{"formula": "non-crystalline In-Ga oxide of metal composition In:Ga = 1:2", "case": "Ga atom (bonded to 4 O; 3.71 Å from the defect) at interstitial H (charge -1; as H on metal; nearest metals In at 1.9 Å, In at 2.0 Å, Ga at 3.2 Å, Ga at 3.2 Å and In at 3.5 Å)", "xc": "HSE06 on r2SCAN geometries", "remark": "such values missed their lab check; a learned potential made the glass; usually not the lowest form at this charge; includes a lasting rearrangement of the glass", "⁷¹Ga NMR quadrupolar coupling parameter C_Q [MHz]": 23.4}
{"formula": "amorphous mixed oxide of indium, gallium and zinc in the atomic proportions 1:3:6", "case": "O atom (bonded to 2 Ga and 1 Zn; to 2 Ga and 2 Zn without the defect; 3.23 Å from the defect) at an O vacancy (charge +2; the missing O was bonded to 2 Ga and 2 Zn; nearest metals Zn at 2.1 Å, Ga at 2.5 Å, Zn at 2.5 Å, Ga at 3.3 Å and Ga at 3.3 Å)", "xc": "DFT (r2SCAN)", "remark": "such values missed their lab check; a learned potential made the glass; includes a lasting rearrangement of the glass", "¹⁷O quadrupole coupling constant (C_Q) [MHz]": 5.21, "asymmetry parameter η of the electric field gradient tensor": 0.41}
{"formula": "the third transition state in the aqueous cleavage of the Si-N bond of Si(NH2)2(OH)-NHSiH3 (a cluster model of silicon nitride) by F⁻", "case": "6 further explicit waters, etchant at 1 mol/L, associative path; at this point: Si-N breaks and H transfer", "xc": "ωB97M-V/SMD//B3LYP-D4", "Si-N Wiberg bond order (bond to the leaving group)": 0.31, "partial charge on the central Si from IAO population analysis [e]": 1.79, "IAO charge on the leaving N [e]": -0.95}
{"formula": "amorphous mixed oxide of indium, gallium and zinc in the atomic proportions 2:1:1", "case": "In atom (with a share of the trapped electrons; neighbours O at 2.10, 2.14, 2.23 and 2.36 Å; nearest metal In at 2.86 Å; 3.39 Å from the defect) at interstitial H (charge -1; as a hydroxyl; nearest metals Zn at 2.6 Å, Ga at 2.7 Å, In at 2.7 Å, In at 2.7 Å and Zn at 3.1 Å)", "xc": "HSE06 ΔSCF on r2SCAN geometries", "remark": "not checked against measurements; a learned potential made the glass; it may ionize in a larger cell; metals trap two of the electrons, and in HSE06 such forms are almost never as stable as charge +1; without the cell's charged background, about 0.2 eV higher per unit of positive charge", "ΔEB(In 3d) with respect to the pristine-film In average [eV]": -0.81}
{"formula": "vacant O site near the interface between SiO₂ and relaxed Si₀.₂₅Ge₀.₇₅(001)", "case": "0.1 Å into the Si0.25Ge0.75 from interface 1, total charge 0, reaction: Si-Si + H2 → Si-H + H-Si", "xc": "r2SCAN+rVV10 + transition-state theory with a kT/h prefactor", "remark": "one path at one site in one model; may include a change elsewhere in the stack; not checked against measurements", "log10 of the ZPE-corrected reverse rate constant in s⁻¹ at 125 °C": -11.0, "log10 of the ZPE-corrected reverse rate constant in s⁻¹ at 400 °C": -1.0}
{"formula": "gas-phase dissociative ionization e⁻ + V(OH)(OEt)3 → V(OEt)3⁺ + OH + 2 e⁻", "xc": "PBE0-D3(BJ)//ωB97X-D3(BJ)", "remark": "not checked against measurements", "thermodynamic threshold energy at 0 K [eV]": 10.26}
{"formula": "non-crystalline Ga-Zn oxide of metal composition Ga:Zn = 5:1", "case": "O atom (neighbours Ga at 1.80 Å (which has 4 O), Ga at 1.82 Å (4 O), Zn at 1.97 Å (5 O)), defect-free, quenched sample 7, 1 eV broadening, energy scale calibrated to ZnO's measured peak", "xc": "LAK with a full core hole on r2SCAN geometries", "remark": "such values missed their lab check; a learned potential made the glass", "X-ray absorption onset E_onset at the O K edge (0.25 Mb criterion) [eV]": 532.50, "center of gravity of the O K-edge absorption from 528 to 548 eV [eV]": 539.03, "O K-edge XANES peak energy (peak 1 of 3) [eV]": 535.9, "position of the 2nd of 3 oxygen K-edge absorption peaks [eV]": 537.9, "O K-edge photoabsorption peak location (no. 3 of 3) [eV]": 542.9}
{"formula": "zinc-blende SiGe", "case": "point defect Zn_Si, an ordered alloy, charge 0, spin 1, about C3v symmetry, nucleus: Zn with 4 Ge at 2.37 to 2.46 Å, part of the defect, 2.46 Å from the atom with the most spin", "xc": "hybrid DFT (HSE06)", "remark": "probably depends on the cell's size", "net spin within the atom's Voronoi cell [electrons]": 0.166, "s contribution to the site's PAW-sphere spin magnetisation [electrons]": -0.003, "site-projected net spin of p character (PAW sphere) [electrons]": 0.077, "d-projected spin magnetization within the atom's PAW sphere [electrons]": 0.013}